chalcopyrite CuGaSe2
functional: DFT (r2SCAN)
arithmetic mean of the Voigt and Reuss shear moduli: 32.39 GPa
VRH Young's modulus: 84.14 GPa
elastic stiffness c11: 96.59 GPa
elastic stiffness c12: 55.30 GPa
elastic stiffness c13: 56.44 GPa
elastic stiffness c33: 97.96 GPa

ScZnRhO4 (Imma)
functional: MACE-MPA-0 (machine-learned potential)
arithmetic mean of the Voigt and Reuss shear moduli: 49.61 GPa
VRH Young's modulus: 134.5 GPa
VRH Poisson's ratio: 0.356
longitudinal sound speed in the polycrystalline material: 6.296 km s⁻¹
transverse acoustic velocity v_T in polycrystalline form: 2.980 km s⁻¹
Debye temperature from elastic constants: 438.8 K

LiSnAs (R-3m)
functional: SevenNet-0 (machine-learned potential)
arithmetic mean of the Voigt and Reuss shear moduli: 14.20 GPa
VRH Young's modulus: 37.22 GPa
elastic stiffness c11: 60.07 GPa
elastic stiffness c12: 29.46 GPa
elastic stiffness c13: 19.31 GPa
elastic stiffness c33: 44.79 GPa

Al4PAs3 (C2/m)
functional: PET-OMat-S (machine-learned potential)
arithmetic mean of the Voigt and Reuss shear moduli: 46.32 GPa
VRH Young's modulus: 117.7 GPa
Γ-point frequency of the computational cell's topmost phonon branch: 282.2 cm^-1
VRH Poisson's ratio: 0.270
longitudinal sound speed in the polycrystalline material: 5.924 km s⁻¹
transverse acoustic velocity v_T in polycrystalline form: 3.324 km s⁻¹

BiGaO2S (P4mm)
functional: SevenNet-l3i5+D3(BJ) (machine-learned potential)
arithmetic mean of the Voigt and Reuss shear moduli: 36.88 GPa
VRH Young's modulus: 97.63 GPa
elastic stiffness c11: 154.4 GPa
elastic stiffness c12: 106.9 GPa
elastic stiffness c13: 52.75 GPa
elastic stiffness c33: 121.8 GPa

HfMoB2 (Amm2)
functional: PET-OMAD-S (machine-learned potential)
arithmetic mean of the Voigt and Reuss shear moduli: 174.1 GPa
VRH Young's modulus: 417.4 GPa
VRH Poisson's ratio: 0.199
longitudinal sound speed in the polycrystalline material: 6.511 km s⁻¹
transverse acoustic velocity v_T in polycrystalline form: 3.993 km s⁻¹
Debye temperature from elastic constants: 585.5 K

LaMgNi2Ga2 (P-3m1)
functional: PET-OMat-S (machine-learned potential)
arithmetic mean of the Voigt and Reuss shear moduli: 36.26 GPa
VRH Young's modulus: 94.58 GPa
elastic stiffness c11: 146.7 GPa
elastic stiffness c12: 54.27 GPa
elastic stiffness c13: 52.10 GPa
elastic stiffness c33: 118.2 GPa

InGaB2N4 (I-42m)
functional: PET-OMat-S (machine-learned potential)
arithmetic mean of the Voigt and Reuss shear moduli: 134.5 GPa
VRH Young's modulus: 334.7 GPa
elastic stiffness c11: 337.3 GPa
elastic stiffness c12: 144.0 GPa
elastic stiffness c13: 147.7 GPa
elastic stiffness c33: 420.8 GPa